Simulation summary

* Rb2S4SrU [P2/m, No. 10]: r2SCAN+rVV10 energy above hull 0.0 meV/atom, cohesive energy 4.65 eV/atom, density 4.43 g/cm³